PZT 50/50 (Pb₂ZrTiO₆) (space group Imm2, orthorhombic), +0.75% [001]/[010] shear strain / SevenNet-l3i5+D3(BJ) (machine-learned potential) / strain-induced change in total energy 0.055 meV atom⁻¹ / τ 0.204 GPa
arsenic(III) telluride (As₂Te₃), 2D form, in-plane strain: +0.8%, biaxial / PBEsol / strain-induced change in total energy 0.750 meV atom⁻¹ / avg. in-plane σ_2D (tension > 0) 0.398 N/m
CaSrTi2O6 (space group Pmm2), -1.5% biaxial strain in the (001) plane, other dimensions held / r2SCAN / strain-induced change in total energy 7.583 meV atom⁻¹ / avg. in-plane stress (+ = tension) -7.136 GPa
delta-caesium lead iodide, +2.4% [001]/[010] shear strain / PBEsol / strain-induced change in total energy 0.554 meV atom⁻¹ / τ 0.170 GPa
Zn₂MgCd₃O₆ (space group P31m, trigonal), +0.5% uniaxial deformation along [112̄0] / MACE-MPA-0 (machine-learned potential) / strain-induced change in total energy 0.096 meV atom⁻¹ / stress along the uniaxial loading direction (positive for tension) 0.422 GPa
HgCuAgI₄ (space group P222, orthorhombic), (100) in-plane biaxial strain of +0.8% / GFN1-xTB (tight binding) / strain-induced change in total energy 0.343 meV atom⁻¹ / avg. in-plane stress (+ = tension) 0.187 GPa
PbRb₂O₃ (space group Cmcm, orthorhombic), +1.6% uniaxial deformation along [100] / PBEsol / strain-induced change in total energy 0.774 meV atom⁻¹ / stress along the uniaxial loading direction (positive for tension) 0.898 GPa
Nb₂TaHfN₄ (space group Pmm2, orthorhombic), (001) in-plane biaxial strain of -1.5% / PET-OMat-S (machine-learned potential) / strain-induced change in total energy 9.806 meV atom⁻¹ / avg. in-plane stress (+ = tension) -9.606 GPa
ordered Si₀.₂₅Ge₀.₇₅ (space group P3m1, trigonal), (0001) in-plane biaxial strain of +1.5% / r2SCAN / strain-induced change in total energy 5.955 meV atom⁻¹ / avg. in-plane stress (+ = tension) 2.801 GPa
KSbO3 (space group Pnma), +2.4% biaxial strain in the (100) plane / PET-OMAD-S (machine-learned potential) (remark: doubtful) / strain-induced change in total energy 13.35 meV atom⁻¹ / avg. in-plane stress (+ = tension) 6.635 GPa
Nb₂LiNaO₆ (space group R3, rhombohedral), +2% axial strain along [0001] at fixed cross-section / PBEsol / strain-induced change in total energy 2.462 meV atom⁻¹ / stress along the uniaxial loading direction (positive for tension) 3.916 GPa
Cs2Al2SO3 (space group R-3m), +1.5% biaxial strain in the (0001) plane / MACE-MPA-0 (machine-learned potential) / strain-induced change in total energy 5.052 meV atom⁻¹ / avg. in-plane stress (+ = tension) 2.538 GPa
Zr₃HfS₂Se₆ (space group Pm, monoclinic), -3% uniaxial deformation along [010] / PBE+D3(BJ) / strain-induced change in total energy 7.994 meV atom⁻¹ / stress along the uniaxial loading direction (positive for tension) -3.505 GPa
Ga₃AsSb₂ (space group I4̄m2, tetragonal), +3% (001) biaxial strain, out-of-plane dimension fixed / LDA (remark: doubtful) / strain-induced change in total energy 18.47 meV atom⁻¹
GeSi₅ (space group Imm2, orthorhombic), +1% uniaxial deformation along [001] / Tersoff (force field) / strain-induced change in total energy 0.613 meV atom⁻¹ / stress along the uniaxial loading direction (positive for tension) 0.967 GPa
ordered Pb₃P₀.₅As₁.₅ (space group R3̄m, rhombohedral), (0001) in-plane biaxial strain of +1.5% / rev-vdW-DF2 / strain-induced change in total energy 1.627 meV atom⁻¹ / avg. in-plane stress (+ = tension) 0.506 GPa
TiHfCaBaO₆ (space group I4̄, tetragonal), -4.5% (001) biaxial strain, out-of-plane dimension fixed / MACE-MPA-0 (machine-learned potential) / strain-induced change in total energy 67.68 meV atom⁻¹ / avg. in-plane stress (+ = tension) -20.30 GPa
MnCuRbS₂ (space group I4̄m2, tetragonal), (001) in-plane biaxial strain of -3% / CHGNet 0.3.0 (machine-learned potential) / strain-induced change in total energy 3.222 meV atom⁻¹ / avg. in-plane stress (+ = tension) -0.762 GPa
SnInCu₆ (space group P4/mmm, tetragonal), (001) in-plane biaxial strain of -0.5% / PET-OMAD-S (machine-learned potential) / strain-induced change in total energy 0.234 meV atom⁻¹ / avg. in-plane stress (+ = tension) -0.557 GPa
Hg₃CdMg₂O₆ (space group R3, rhombohedral), (0001) in-plane biaxial strain of -1% / PBE+D4 (remark: doubtful: it includes the strain energy of another functional's geometry) / strain-induced change in total energy 2.368 meV atom⁻¹
WTa₂C₃ (space group C2/m, monoclinic), +2.4% uniaxial deformation along [010] / PET-OMAD-S (machine-learned potential) / strain-induced change in total energy 6.507 meV atom⁻¹ / stress along the uniaxial loading direction (positive for tension) 8.099 GPa
Zn5Ge (space group R32), +1.5% biaxial strain in the (0001) plane / PBE (remark: doubtful) / strain-induced change in total energy 3.168 meV atom⁻¹
Ni4GeSi3 (space group R3), -3% biaxial strain in the (0001) plane / MACE-MPA-0 (machine-learned potential) / strain-induced change in total energy 16.31 meV atom⁻¹ / avg. in-plane stress (+ = tension) -7.604 GPa
CuAu-ordered In₀.₅Ga₀.₅Sb (space group P4̄m2, tetragonal), +2% uniaxial deformation along [110] / PBE / strain-induced change in total energy 1.481 meV atom⁻¹ / stress along the uniaxial loading direction (positive for tension) 0.860 GPa
Fe3Co2 (space group I4/mmm), +1.5% biaxial strain in the (001) plane / MEAM (force field) / strain-induced change in total energy 3.021 meV atom⁻¹ / avg. in-plane stress (+ = tension) 2.804 GPa
nickel diarsenide (NiAs₂) (space group C2/c, monoclinic), +3% axial strain along [001] at fixed cross-section / PBE / strain-induced change in total energy 13.61 meV atom⁻¹ / stress along the uniaxial loading direction (positive for tension) 7.656 GPa
IrRu₂HfO₈ (space group C2/m, monoclinic), +1.2% uniaxial deformation along [100] / MACE-MPA-0 (machine-learned potential) / strain-induced change in total energy 0.435 meV atom⁻¹ / stress along the uniaxial loading direction (positive for tension) 1.092 GPa
rutile TiO2 (space group P42/mnm), +1.5% biaxial strain in the (100) plane / PET-MAD-S 1.6 (machine-learned potential) / strain-induced change in total energy 4.666 meV atom⁻¹ / avg. in-plane stress (+ = tension) 4.780 GPa
CaTiMoO6 (space group P312), +1% uniaxial strain along [0001] / PBE / strain-induced change in total energy 0.347 meV atom⁻¹ / stress along the uniaxial loading direction (positive for tension) 0.854 GPa
protoenstatite (magnesium metasilicate), -4.5% (010) biaxial strain, out-of-plane dimension fixed / LDA (remark: doubtful) / strain-induced change in total energy 47.93 meV atom⁻¹
MgCdSSe (space group Pmm2), -2% biaxial strain in the (001) plane / PBEsol / strain-induced change in total energy 2.967 meV atom⁻¹ / avg. in-plane stress (+ = tension) -0.958 GPa
Hg₃CdSTe₃ (space group Pmm2, orthorhombic), +0.75% uniaxial deformation along [100] / Stillinger-Weber (force field) / strain-induced change in total energy 0.261 meV atom⁻¹ / stress along the uniaxial loading direction (positive for tension) 0.362 GPa